We ran DFT-r2SCAN on an O atom (bonded to 3 In at 2.08 Å) in amorphous phase of In-Ga-Zn-O with 4:1:1 cation stoichiometry (quenched, defect-free, sample ID 7) (remark: such values missed their lab check; a learned potential made the glass) and found that its ¹⁷O C_Q is 5.64 MHz and its electric field gradient asymmetry parameter is 0.13.
We ran rev-vdW-DF2 on Ni(CO)<sub>3</sub> on Si-terminated NiSi<sub>2</sub>(111) with 15.6 Ni atoms per nm² preadsorbed (periodic surface cell of 1.15 square nanometres) (remark: this method missed its lab check on clean surfaces) and found that its ΔE<sub>form</sub> (ref. Ni(s), CH<sub>4</sub>(g), H<sub>2</sub>O(g), H<sub>2</sub>(g)) is 3.16 eV.
When CH<sub>3</sub> adlayer on Al-terminated NiAl(100) (periodic surface cell of 1.0 square nanometres) is calculated with RPBE//rev-vdW-DF2 (remark: not checked against measurements; a forced packing, past saturation), the ΔE<sub>ads</sub> per adsorbate (mean, 12.1 nm^-2, negative = exothermic) is -1.17 eV.
When Bi on As's site in Al4Sb3As in P-43m (an ordered alloy, with the pure elements as reservoirs) is calculated with DFT-HSE06 (remark: not checked against measurements), the formation energy ΔE<sub>f</sub> with the Fermi level at the center of the bandgap is 1.05 eV, the energetically most favorable charge state, Fermi level halfway between VBM and CBM is 0.00 e and the energy of formation for net charge 0 with the electron chemical potential at the VBM is 1.05 eV.
When the reaction Hf(NH2)Cp2* → Hf(NH2)(Cp)* + (Cp)* on Hf/N-terminated HfN(100) is calculated with harmonic transition-state theory on optB88-vdW//rev-vdW-DF2 (remark: the same calculation in rev-vdW-DF2 missed its lab check on barriers), the log10(k<sub>1</sub>/s⁻¹), forward step, T = 200 °C is 11.9, the log10(k<sub>1</sub>/s⁻¹), forward step, T = 300 °C is 12.1, the log10(k<sub>1</sub>/s⁻¹), forward step, T = 400 °C is 12.2 and the base-10 logarithm of the per-site reverse rate constant in s⁻¹ at 300 °C and unit coverages is 7.3.
We ran DFT-r2SCAN on an O atom (neighbours Ga at 1.86 Å (which has 5 O), Ga at 1.91 Å (5 O), Zn at 2.03 Å (4 O); 2.8 Å from the defect) at an O vacancy holding one H (charge +1; as H on metal; the missing O was bonded to 1 In, 1 Ga and 1 Zn; nearest metals In at 1.7 Å, Zn at 2.1 Å, Ga at 2.4 Å, In at 3.2 Å and In at 3.4 Å) in amorphous phase of In-Ga-Zn-O with 2:3:1 cation stoichiometry (remark: not checked against measurements; a learned potential made the glass; includes a lasting rearrangement of the glass; without the cell's charged background, about 0.2 eV higher per unit of positive charge; with the core hole its sign may differ) and found that its initial-state O 1s core-level binding energy shift relative to the O average in the defect-free film is 0.04 eV and its initial-state O 1s core-level binding energy shift relative to the same atom in the defect-free structure is -0.62 eV.
When a defect pair of an interstitial nickel atom and substitutional boron in c-silicon (0 charge state, S = 1/2, symmetry close to Cs) is calculated with DD-PBE0 on HSE06 geometries (remark: another electronic state than HSE06's), the total boron spin population is 0.01 electrons, the total nickel spin population is 0.17 electrons and the total silicon spin population is 0.82 electrons.
We ran LAK on r2SCAN geometries on a Ga atom (with a share of the trapped electrons; neighbours O at 1.87, 1.89 and 1.89 Å; nearest metal Ga at 2.40 Å; 3.89 Å from the defect) at interstitial H (charge -1; as a hydroxyl; nearest metals Ga at 2.6 Å, In at 2.6 Å, In at 2.6 Å, Ga at 3.1 Å and In at 3.2 Å) in In-Ga-O in the amorphous phase (In:Ga at. ratio 1:1) (remark: such values missed their lab check; a learned potential made the glass; it may ionize in a larger cell; metals trap two of the electrons, and in HSE06 such forms are almost never as stable as charge +1; includes a lasting rearrangement of the glass) and found that its ⁷¹Ga C_Q is -21.1 MHz and its electric field gradient asymmetry parameter is 0.82.
We ran DFT-r2SCAN on Si-site Cl at the coincidence heterointerface of NiSi<sub>2</sub>(111) (Si termination) with TaN(0001) (WC prototype, Ta termination) (most energetically favourable site, 1 impurity atom per 0.88 nm², cell matching 7:12, misorientation 10.9°, strain on TaN -1%/-1%) (remark: an idealized interface, with no sites tried inside the TaN) and found that its d<sub>min</sub>(Cl-Ni) at the Cl solute is 2.21 angstrom, its d<sub>min</sub>(Cl-Ta) at the Cl solute is 2.35 angstrom, its d<sub>min</sub>(Cl-Si) at the Cl solute is 2.87 angstrom, its net atomic charge of the Cl solute (Bader) is -0.80 e and its Cl solute Voronoi volume is 15.5 Å^3.
When a defect pair of an interstitial hydrogen atom and a vacant hafnium site in zircon-type hafnium silicate (charge -1, atom: O with 1 H at 0.98 Å, 1 Si at 1.64 Å and 1 Hf at 2.28 Å, 1.0 Å from the defect) is calculated with PBEsol ΔSCF on r2SCAN geometries (remark: such values missed their lab check), the ΔE<sub>B</sub>(O 1s) relative to the perfect crystal is 1.17 eV.
When interstitial C near the interface between nitrided SiO<sub>2</sub> and the polar faces of 4H-SiC (5.6 Å into the amorphous SiO2 from interface 2, the C face, (000-1), of 4H-SiC against nitrided SiO2, bonded to 2 O + 1 Si at charge +2, bonded to 1 O + 2 Si at charge -2) is calculated with TASK (remark: one site in one model; shallow levels aren't counted; includes a wider rearrangement of the stack; its rebonding leaves an atom further out short of a bond; involves a charge that breaks a bond of the interface's own; the defect moves or rebonds away from this site), the thermodynamically stable charge state with E<sub>F</sub> at the 4H-SiC valence band maximum is 2 e and the q at E<sub>F</sub> = E<sub>CBM</sub> (4H-SiC) is -1 e.
When the substitutional Mn-Mn pair on Cu sites in cubic copper in Fm-3m (108-site cell, d = 3.55 Å (sites 3.57 Å apart), 4 host neighbours in common, FM-aligned moments) is calculated with DFT-r2SCAN (remark: this method missed its lab check on indium's pairs in Cu and Ag), the pair binding energy (positive when binding is favorable) is 0.040 eV.
We ran a mean-field microkinetic model on optB88-vdW//rev-vdW-DF2 (worse than guessing on published processes) on thermal ALD of RuAl on Al/Ru-terminated RuAl(110) from RuCl4, then AlH(CH3)2 (doses: 10 Pa for 2 s then 100 Pa for 10 s, with 5 s purges) (remark: this model missed its lab check; growth from the precursor alone may be false; some by-products' volatility is assumed; saturation is unsure, as dense layers rebuild the surface; self-limited growth, off the film's composition, with solid C favoured; the amount may depend on the film's assumed reach) and found that its net per-cycle Al growth at 200 °C is 2.6 atoms/nm² and its net per-cycle Ru growth at 200 °C is 1.3 atoms/nm².
When Ge–Si bond oxidation in Ge(OH)<sub>3</sub>-SiH<sub>3</sub> (SiGe cluster model) by aqueous H<sub>2</sub>SO<sub>5</sub> (3 additional explicit water molecules, 1 M preassociated etchant, stepwise oxidation) is calculated with ωB97M-V/SMD//B3LYP-D4 (remark: this method missed its lab check), the ΔE<sub>el</sub>(separated reactants → reactant complex) is -54.8 kJ mol⁻¹, the electronic energy of the first transition state relative to the separated reactants (Si-O forms, Ge-Si breaks and 2 H transfers) is 7.3 kJ/mol, the electronic energy of the intermediate relative to the separated reactants (with the bond broken and nothing in its place) is -92.6 kJ/mol, the electronic energy of the second transition state relative to the separated reactants (Ge-O forms, O-O breaks and 2 H transfers) is -15.5 kJ/mol and the electronic energy of the exit-channel complex relative to the separated-reactant asymptote is -505.8 kJ mol⁻¹.
We ran DFT-HSE06 on a defect pair of a vacant lanthanum site and nitrogen replacing oxygen in rhombohedral lanthanum aluminate in R-3c (most stable configuration of each charge state) (remark: rough, as the host's stress is far from linear; the supercell may bias an open shell's anisotropy; it may have changed its form; not checked against measurements) and found that its change in defect formation energy at +1% strain under uniaxial stress along [100] for charge state +1, most favorable orientation, Fermi level at the VBM is -26 meV.
We ran optB88-vdW//rev-vdW-DF2 on N<sub>2</sub>H<sub>4</sub>* → NH<sub>2</sub>NH* + H* on EtCp-precovered Ir(111) (1.9 EtCp/nm²) (periodic surface cell of 1.61 square nanometres) (remark: the same calculation in rev-vdW-DF2 missed its lab check on clean surfaces' barriers) and found that its activation energy from the adsorbed reactant is 0.84 eV and its E<sub>TS</sub> − E(separately adsorbed products) is 0.84 eV.